Simulation summary

Formula; Case; Theory; Remark; Result
beryllium-doped AlAs (F-43m) with a dopant concentration of 6.8×10²⁰ atoms/cm³ (3.12% of the aluminum replaced); periodic array of neutral dopants, at the undoped r2SCAN lattice, no spin-orbit coupling; DFT-r2SCAN; not checked against measurements; "Fermi level below the valence band edge 0.142 eV; Fermi level below the conduction band edge 1.933 eV"
InAs (F-43m) with 6.25% of the As atoms replaced by Sn (1.1×10²¹ cm⁻³); periodic array of neutral dopants, at the undoped r2SCAN+rVV10 lattice, no spin-orbit coupling; TASK on r2SCAN geometries; not checked against measurements; "Fermi level below the valence band edge (undoped host with as many holes in rigid bands) 0.292 eV; density of states at the Fermi level (undoped host with as many holes in rigid bands) 6.1e+21 per eV per cm³"
sodium-doped CdTe (F-43m) with a dopant concentration of 2.3×10²⁰ atoms/cm³ (1.56% of the cadmium replaced); periodic array of neutral dopants, at the undoped r2SCAN+rVV10 lattice, no spin-orbit coupling; TASK on r2SCAN geometries; not checked against measurements; "Fermi level below the valence band edge 0.077 eV; Fermi level below the conduction band edge 2.075 eV"
zinc-doped InSb (F-43m) with a dopant concentration of 2.3×10²⁰ atoms/cm³ (1.56% of the indium replaced); periodic array of neutral dopants, at the undoped r2SCAN+rVV10 lattice, no spin-orbit coupling; DFT-r2SCAN; not checked against measurements; Fermi level below the valence band edge (undoped host with as many holes in jellium) 0.127 eV
cubic BN (F-43m) with a 3.12% C fraction on the N sublattice (2.7×10²¹ cm⁻³); periodic array of neutral dopants, at the undoped r2SCAN lattice, site symmetry -43m, no spin-orbit coupling; TASK on r2SCAN geometries; "not checked against measurements; another form is close in energy, and other methods may prefer it"; "Fermi level below the valence band edge (undoped host with as many holes in rigid bands) 0.329 eV; density of states at the Fermi level (undoped host with as many holes in rigid bands) 1.2e+22 per eV per cm³"
2H-stacked MoTe2 (P63/mmc) in which antimony substitutes for 1% of the tellurium atoms (impurity density 2.6×10²⁰ cm⁻³); bulk layered crystal, periodic array of neutral dopants, at the undoped r2SCAN+rVV10 lattice, no spin-orbit coupling; r2SCAN on r2SCAN+rVV10 geometries; "not checked against measurements; the sampled k-points may miss some valleys"; "Fermi level below the valence band edge 0.070 eV; Fermi level below the conduction band edge 0.924 eV"
BAs (F-43m) with 3.12% of the As atoms replaced by Si (1.1×10²¹ cm⁻³); periodic array of neutral dopants, at the undoped r2SCAN lattice, no spin-orbit coupling; DFT-r2SCAN; not checked against measurements; Fermi level below the valence band edge (undoped host with as many holes in jellium) 0.390 eV
InAlP2 (P-4m2) with Mg on 12.5% of the In sites (1.4×10²¹ cm⁻³); ordered alloy, periodic array of neutral dopants, at the undoped r2SCAN lattice, no spin-orbit coupling; LAK on r2SCAN geometries; not checked against measurements; "Fermi level below the valence band edge (undoped host with as many holes in rigid bands) 0.282 eV; density of states at the Fermi level (undoped host with as many holes in rigid bands) 9.7e+21 per eV per cm³"
GaAlAs2 (P-4m2) with Zn on 12.5% of the Ga sites (1.4×10²¹ cm⁻³); ordered alloy, periodic array of neutral dopants, at the undoped r2SCAN lattice, no spin-orbit coupling; TASK on r2SCAN geometries; not checked against measurements; "Fermi level below the valence band edge (undoped host with as many holes in rigid bands) 0.296 eV; density of states at the Fermi level (undoped host with as many holes in rigid bands) 7.4e+21 per eV per cm³"